Computed values

Calculations on the surface reaction SiI<sub>3</sub>OC(CH<sub>3</sub>)(CHC(CH<sub>3</sub>)(O))(ads) → acac(ads) + SiI<sub>3</sub>(ads) on NiSi<sub>2</sub>(111) with Si termination (acac: acetylacetonate) with harmonic transition-state theory on optB88-vdW//rev-vdW-DF2 (remark: the same calculation in rev-vdW-DF2 missed its lab check on barriers; only an estimate, as no saddle converged) yield a log10 of the backward rate constant in s⁻¹ (300 °C, per site at unit coverages) of 3.3 and a log10 of the reaction probability per collision from the gas (300 °C) of 0.0.
Calculations on the reaction O2* → 2 O* on Si-terminated PtSi(011) (axes b < a < c) with harmonic transition-state theory on optB88-vdW//rev-vdW-DF2 (remark: the same calculation in rev-vdW-DF2 missed its lab check on barriers; the surface itself rearranges; it probably has a faster way to split; no saddle, as the path falls straight to the products; a reactant or product has no intact minimum) yield a log10 of the backward rate constant in s⁻¹ (300 °C, per site at unit coverages) of -12.5.
Calculations on the CuAl<sub>2</sub>(001) surface reaction CH<sub>3</sub>CCHCCH<sub>3</sub>* → CH<sub>3</sub>CCHCCH<sub>2</sub>* + H* (θ phase, Al-terminated slab, 10.9 at./nm² of preadsorbed O) (cell cross-section 1.46 nm^2) with harmonic transition-state theory on r2SCAN+rVV10//rev-vdW-DF2 (remark: the same calculation in rev-vdW-DF2 missed its lab check on clean surfaces' barriers; the surface itself rearranges; the layer rearranges into a higher form than its reference, and a lower one may exist; the layer has a lower arrangement that the search missed; the barrier may be too high, as the path starts above the reactants' lowest state; may include a further rebuilding of the surface) yield a log10 of the backward rate constant in s⁻¹ (300 °C, per site at unit coverages) of -13.4.
Calculations on the reaction Si2H6* → 2 SiH3* on Si-terminated Mo5Si3(110) with harmonic transition-state theory on r2SCAN+rVV10//rev-vdW-DF2 (remark: the same calculation in rev-vdW-DF2 missed its lab check on barriers; it probably has a faster way to split; a reactant or product has no intact minimum) yield a log10 of the backward rate constant in s⁻¹ (300 °C, per site at unit coverages) of -2.3.
Calculations on the reaction SiF3CH3* → CH3* + SiF3* on Si-terminated C54-TiSi2(111) with harmonic transition-state theory on RPBE//rev-vdW-DF2 yield a log10 of the backward rate constant in s⁻¹ (300 °C, per site at unit coverages) of -0.3 and a log10 of the reaction probability per collision from the gas (300 °C) of -21.4.
With harmonic transition-state theory on RPBE//rev-vdW-DF2, we obtain for the reaction Nb(CH3)3Cl* → Nb(CH3)3* + Cl* on Si-terminated NbSi2(10-12) (remark: the surface itself rearranges; the barrier may be far too high, as the path may not begin at the reactant's lowest pose) a log10 of the backward rate constant in s⁻¹ (300 °C, per site at unit coverages) of 2.0.
Calculations on the step in which adsorbed Al(CH₃)₂Cl₂ and adsorbed RuCl₃ react to give adsorbed Ru(CH₃)Cl₃ and adsorbed Al(CH₃)Cl₂ on Al-terminated RuAl(100) with harmonic transition-state theory on rev-vdW-DF2 (remark: this method missed its lab check on barriers; the barrier may be far too high, as the path may not begin at the reactant's lowest pose; only an estimate, as no saddle converged) yield a log10 of the backward rate constant in s⁻¹ (300 °C, per site at unit coverages) of -0.1.
Calculations on the reaction Ru(acac)3* + H* → Ru(acac)2* + Hacac* on Ru(0001) (Hacac: acetylacetone (enol), acac: acetylacetonate) with harmonic transition-state theory on r2SCAN+rVV10//rev-vdW-DF2 (remark: the same calculation in rev-vdW-DF2 missed its lab check on barriers; only an estimate, as no saddle converged) yield a log10 of the backward rate constant in s⁻¹ (300 °C, per site at unit coverages) of -5.4.
With harmonic transition-state theory on optB88-vdW//rev-vdW-DF2, we obtain for the reaction SiH3OC(CH3)(CHC(CH3)(O))* → acac* + SiH3* on Cu(111) (acac: acetylacetonate) (remark: the same calculation in rev-vdW-DF2 missed its lab check on barriers; it probably has a faster way to split) a log10 of the backward rate constant in s⁻¹ (300 °C, per site at unit coverages) of 7.2 and a log10 of the reaction probability per collision from the gas (300 °C) of -3.2.
Calculations on the reaction Mo(Cp)* → Mo* + (Cp)* on Mo(110) precovered with 10.7 O per nm² (cell cross-section 1.12 nm^2) with harmonic transition-state theory on optB88-vdW//rev-vdW-DF2 (remark: the same calculation in rev-vdW-DF2 missed its lab check on clean surfaces' barriers; the layer rearranges into a higher form than its reference, and a lower one may exist; the layer has a lower arrangement that the search missed; the saddle has no imaginary mode on a rigid slab; DFT didn't follow the whole path) yield a log10 of the backward rate constant in s⁻¹ (300 °C, per site at unit coverages) of -1.8.
Calculations on the reaction SiH3OC(CH3)(CHC(CH3)(O))* → acac* + SiH3* on Ir(111) (acac: acetylacetonate) with harmonic transition-state theory on rev-vdW-DF2 (remark: this method missed its lab check on barriers; the path may rise further; the barrier may be far too high, as the path may not begin at the reactant's lowest pose; it probably has a faster way to split; only an estimate, as no saddle converged; further bonds break past the saddle) yield a log10 of the backward rate constant in s⁻¹ (300 °C, per site at unit coverages) of 2.1 and a log10 of the reaction probability per collision from the gas (300 °C) of 0.0.
With harmonic transition-state theory on RPBE//rev-vdW-DF2, we obtain for the reaction WO2Br2* → WO2Br* + Br* on W(110) a log10 of the backward rate constant in s⁻¹ (300 °C, per site at unit coverages) of 6.7 and a log10 of the reaction probability per collision from the gas (300 °C) of 0.0.